With HSE06 (relaxed in HSE06), we obtain for O interstitial in amorphous In-Ga-O (In:Ga = 3:1) (at a site where it rests at charge 0 as a peroxide ion, with O bonded to In at 2.13 Å, In at 2.32 Å, In at 2.38 Å, and O bonded to In at 2.14 Å, In at 2.15 Å) (remark: a learned potential made the glass; not checked against measurements, and a related check on crystals missed; one site in one model; includes a lasting rearrangement of the glass) an effective Hubbard correlation energy U of the defect of -0.45 eV.

Calculations on interstitial O in a non-crystalline In-Ga-Zn mixed oxide (In:Ga:Zn = 3:1:1 by moles of metal) (at a site where it rests at charge 0 as a peroxide ion, with O bonded to In at 2.23 Å, In at 2.26 Å, and O bonded to In at 2.08 Å, Ga at 2.14 Å) with HSE06 (remark: a learned potential made the glass; not checked against measurements, and a related check on crystals missed; a single hole may be bound too weakly; one site in one model) yield an effective Hubbard correlation energy U of the defect of -1.07 eV.

Calculations on interstitial hydrogen near the Si$_{4}$O$_{5}$N$_{2}$/Si(001) heterointerface (0.5 Å into the amorphous Si4O5N2 from interface 1, bonded to 1 Si at charge +1, bonded to 1 Si at charge -1) with HSE06 (remark: one site in one model; includes a wider rearrangement of the stack; a lower state of another sort isn't counted; the H stays a proton, with its electrons on the stack's own atoms; not converged with the cell's size; this method missed its lab check) yield a U_eff = E(q+1) + E(q−1) − 2E(q) at q = 0 of -1.29 eV.

With HISS, we obtain for O interstitial in amorphous In-Ga-O (In:Ga = 1:2) (at a site where it rests at charge 0 as a peroxide ion, with O bonded to Ga at 1.88 Å, Ga at 2.12 Å, and O bonded to Ga at 2.00 Å, Ga at 2.01 Å) (remark: a learned potential made the glass; not checked against measurements, and a related check on crystals missed; a single hole may be bound too weakly; one site in one model; includes a lasting rearrangement of the glass) an effective Hubbard correlation energy U of the defect of -0.10 eV.

With r²SCAN, we obtain for the molecular O$_{2}$ interstitial defect in a-InGaZnO$_{4}$ (mean over sites beside voids) (remark: a learned potential made the glass; not checked against measurements, and a related check on crystals missed) an effective Hubbard correlation energy U of the defect of 0.32 eV.

With HISS, we obtain for interstitial H near the interface of Al2O3 on As-terminated In0.5Ga0.5As(001) (1.2 Å into the In0.5Ga0.5As from interface 2, the lower As-terminated (001) face of In0.5Ga0.5As against Al2O3, bonded to 1 As at charge +1, bonded to 1 As at charge -1) (remark: one site in one model; includes a wider rearrangement of the stack; the same calculation in HSE06 missed its lab check) a U_eff = E(q+1) + E(q−1) − 2E(q) at q = 0 of -0.70 eV.

Calculations on a C vacancy near the interface of SiO2 on the polar faces of 4H-SiC (1.3 Å into the 4H-SiC from interface 1, the Si face, (0001), of 4H-SiC against SiO2, at a site bonded to 4 Si) with HSE06 (remark: one site in one model; the defect moves or rebonds away from this site; includes a wider rearrangement of the stack; this method missed its lab check) yield a U_eff = E(q+1) + E(q−1) − 2E(q) at q = +1 of 0.06 eV and a U_eff = E(q+1) + E(q−1) − 2E(q) at q = 0 of 1.33 eV.

With r²SCAN, we obtain for a missing germanium atom near the interface of pseudomorphic Si$_{0.75}$Ge$_{0.25}$ on Si(001) (7.6 Å into the Si0.75Ge0.25 from interface 1, at a site bonded to 2 Ge + 2 Si) (remark: one site in one model; the same calculation in HSE06 missed its lab check) a U_eff = E(q+1) + E(q−1) − 2E(q) at q = +1 of 0.10 eV and a U_eff = E(q+1) + E(q−1) − 2E(q) at q = 0 of 0.44 eV.

With HSE06, we obtain for O$_{2}$ as a molecular interstitial in an amorphous oxide with cation composition In:Zn = 1:5 (at a site beside a void where it rests at charge 0 as a triplet O2 molecule, with O bonded to no metal, and O bonded to Zn at 2.34 Å) (remark: a learned potential made the glass; not checked against measurements, and a related check on crystals missed; one site in one model; includes a lasting rearrangement of the glass) an effective Hubbard correlation energy U of the defect of 1.53 eV.

Calculations on an N vacancy near the interface of pseudomorphic Al0.25Ga0.75N on GaN(0001) (0.9 Å into the GaN from interface 2, the N face, (000-1), of GaN against Al0.25Ga0.75N, at a site bonded to 1 Al + 3 Ga) with HSE06 (remark: one site in one model; this method missed its lab check) yield a U_eff = E(q+1) + E(q−1) − 2E(q) at q = +2 of -0.19 eV, a U_eff = E(q+1) + E(q−1) − 2E(q) at q = +1 of 2.75 eV and a U_eff = E(q+1) + E(q−1) − 2E(q) at q = 0 of 0.15 eV.

Calculations on an O vacancy near the interface of SiO2 on Si(111) (5.6 Å into the amorphous SiO2 from interface 2, at a site bonded to 2 Si) with TASK (remark: one site in one model; the same calculation in HSE06 missed its lab check) yield a U_eff = E(q+1) + E(q−1) − 2E(q) at q = +1 of -2.44 eV.

Calculations on an O vacancy near the interface of amorphous ZrO2 on amorphous Al2O3 (4.1 Å into the amorphous ZrO2 from interface 2, at a site bonded to 3 Zr) with HSE06 (remark: one site in one model; not converged with the cell's size; a lower structure may be missing; this method missed its lab check) yield a U_eff = E(q+1) + E(q−1) − 2E(q) at q = +1 of -0.05 eV.

Calculations on V_O near the a-Al$_{2}$O$_{3}$/a-InGaZn$_{4}$O$_{7}$ interface (2.2 Å into the amorphous InGaZn4O7 from interface 1, at a site bonded to 4 Zn) with HISS (remark: one site in one model; a lower structure may be missing; the same calculation in HSE06 missed its lab check) yield a U_eff = E(q+1) + E(q−1) − 2E(q) at q = +1 of -0.60 eV.

With r²SCAN, we obtain for an N vacancy near the interface of Al2O3 on Al0.25Ga0.75N(0001) (4.0 Å into the Al0.25Ga0.75N from interface 1, the Ga face, (0001), of Al0.25Ga0.75N against Al2O3, at a site bonded to 2 Al + 2 Ga) (remark: one site in one model; the same calculation in HSE06 missed its lab check) a U_eff = E(q+1) + E(q−1) − 2E(q) at q = +2 of 0.07 eV, a U_eff = E(q+1) + E(q−1) − 2E(q) at q = +1 of 2.58 eV, a U_eff = E(q+1) + E(q−1) − 2E(q) at q = 0 of 0.35 eV and a U_eff = E(q+1) + E(q−1) − 2E(q) at q = -1 of 0.71 eV.

With HSE06, we obtain for an O vacancy near the interface of SiO2 on Si0.5Ge0.5(001) strained to Si (0.7 Å into the amorphous SiO2 from interface 2, at a site bonded to 2 Si) (remark: one site in one model; includes a wider rearrangement of the stack; the carrier is trapped on other atoms nearby; not converged with the cell's size; this method missed its lab check) a U_eff = E(q+1) + E(q−1) − 2E(q) at q = -1 of -1.20 eV.

With r²SCAN, we obtain for O-site N in amorphous Ga-Zn mixed oxide ([Ga]:[Zn] = 1:2) (at an O site originally bonded to Ga at 1.82 Å, Zn at 1.92 Å, Zn at 1.99 Å) (remark: a learned potential made the glass; not checked against measurements, and a related check on crystals missed; a single hole may be bound too weakly; one site in one model; the holes would rather be in the valence band) an effective Hubbard correlation energy U of the defect of 1.25 eV.

Calculations on interstitial O in amorphous In-Ga-Zn oxide (In:Ga:Zn = 10:1:1) (at a site where it rests at charge 0 as a peroxide ion, with O bonded to In at 2.23 Å, In at 2.25 Å, and O bonded to Zn at 1.97 Å, In at 2.26 Å, In at 2.41 Å) with r²SCAN (remark: a learned potential made the glass; not checked against measurements, and a related check on crystals missed; a single hole may be bound too weakly; one site in one model) yield an effective Hubbard correlation energy U of the defect of -0.06 eV.

With HSE06, we obtain for N on O's site in amorphous In-Zn oxide (In:Zn = 2:1) (at an O site originally bonded to Zn at 1.96 Å, Zn at 2.04 Å, In at 2.13 Å, In at 2.20 Å) (remark: a learned potential made the glass; not checked against measurements, and a related check on crystals missed; a single hole may be bound too weakly; one site in one model) an effective Hubbard correlation energy U of the defect of -0.16 eV.

Calculations on interstitial O near the interface of amorphous HfO2 on amorphous InGaZn4O7 (4.3 Å into the amorphous HfO2 from interface 1, bonded to 2 Hf + 1 O at charge +2, bonded to 3 Hf at charge -2) with HSE06 (remark: one site in one model; not converged with the cell's size; this method missed its lab check) yield a U_eff = E(q+1) + E(q−1) − 2E(q) at q = +1 of 0.43 eV, a U_eff = E(q+1) + E(q−1) − 2E(q) at q = 0 of 1.39 eV and a U_eff = E(q+1) + E(q−1) − 2E(q) at q = -1 of -1.09 eV.

Calculations on the H interstitial at SiO$_{2}$/polar GaN interfaces (2.2 Å into the GaN from interface 2, the N face, (000-1), of GaN against SiO2, bonded to 1 N at charge +1, bonded to 3 Ga at charge -1) with HSE06 (remark: one site in one model; this method missed its lab check) yield a U_eff = E(q+1) + E(q−1) − 2E(q) at q = 0 of -2.73 eV.

Calculations on a vacant O site near the interface of (001)-oriented monoclinic HfO$_{2}$ on amorphous SiO$_{2}$ (0.8 Å into the monoclinic HfO2 from interface 2, at a site bonded to 2 Hf) with r²SCAN (remark: one site in one model; a lower electronic state wasn't relaxed; the same calculation in HSE06 missed its lab check) yield a U_eff = E(q+1) + E(q−1) − 2E(q) at q = -1 of 0.49 eV.

With TASK, we obtain for a Ge dangling bond back-bonded to three O atoms near the GeO$_{2}$/Ge(001) interface (3.6 Å into the amorphous GeO2 from interface 2) (remark: one site in one model; not converged with the cell's size; the same calculation in HSE06 missed its lab check) a U_eff = E(q+1) + E(q−1) − 2E(q) at q = 0 of 0.93 eV.

Calculations on V_O near the a-Al$_{2}$O$_{3}$/a-SiO$_{2}$ interface (4.1 Å into the amorphous Al2O3 from interface 2, at a site bonded to 3 Al) with HSE06 (remark: one site in one model; includes a wider rearrangement of the stack; the carrier is trapped on other atoms nearby; not converged with the cell's size; an unsure charge correction; a lower structure may be missing; this method missed its lab check) yield a U_eff = E(q+1) + E(q−1) − 2E(q) at q = +1 of -0.31 eV.

Calculations on a Ge dangling bond bonded to two Si atoms and one Ge atom near the interface between SiO$_{2}$ and fully relaxed Si$_{0.25}$Ge$_{0.75}$(001) (0.9 Å into the Si0.25Ge0.75 from interface 1) with HISS (remark: one site in one model; the same calculation in HSE06 failed its lab check on Si and SiC) yield a U_eff = E(q+1) + E(q−1) − 2E(q) at q = 0 of 0.86 eV.